Computed values

- Hf$_2$AlN [Immm, #71]: SevenNet-l3i5 (machine-learned potential) formation energy from the elements -0.80 eV atom⁻¹
- RbCdBiF$_6$ [P312, #149]: LDA (remark: doubtful: it includes the strain energy of another functional's geometry) formation energy from the elements -2.53 eV atom⁻¹
- MgInF$_6$ [Fm-3m, #225]: HSE06 formation energy from the elements -2.42 eV atom⁻¹
- HfTa$_3$C$_2$N$_2$ [P3m1, #156]: PBEsol formation energy from the elements -0.75 eV atom⁻¹
- Sr2AuSb [P4/mmm]: RPA@r²SCAN formation energy from the elements -0.93 eV atom⁻¹
- Ti4C2GeZn [P-6m2]: PBEsol formation energy from the elements -0.76 eV atom⁻¹
- Ga3B2As5 [R3m]: r2SCAN formation energy from the elements -0.12 eV atom⁻¹
- ordered Sr$_{0.5}$Ca$_{1.5}$Zn$_3$Ga [R3m, #160]: HSE06 formation energy from the elements -0.27 eV atom⁻¹
- ordered Ta$_{0.5}$Nb$_{0.5}$Au$_4$ [Cmmm, #65]: vdW-DF-cx (remark: doubtful: it includes the strain energy of another functional's geometry) formation energy from the elements -0.09 eV atom⁻¹
- ordered Sn$_{0.4375}$Ge$_{0.5625}$ [P3m1, #156]: PBEsol formation energy from the elements 0.07 eV atom⁻¹
- H$_2$Cd$_2$O$_3$ [P-3m1, #164]: RPA@r²SCAN formation energy from the elements -1.15 eV atom⁻¹
- TaRhFe [P6$_3$/mmc, #194]: RPA@r²SCAN formation energy from the elements -0.21 eV atom⁻¹
- NiCuP$_2$ [P-3m1, #164]: PBEsol formation energy from the elements -0.26 eV atom⁻¹
- ordered Cd$_{0.5}$Mg$_{0.5}$Se$_{0.5}$Te$_{0.5}$ [I2$_1$2$_1$2$_1$, #24]: LDA (remark: doubtful: it includes the strain energy of another functional's geometry) formation energy from the elements -0.71 eV atom⁻¹
- MgSeF [C2/m]: HSE06 formation energy from the elements -2.11 eV atom⁻¹
- Sc$_6$Bi$_2$PS$_3$ [C2/m, #12]: LDA formation energy from the elements -1.59 eV atom⁻¹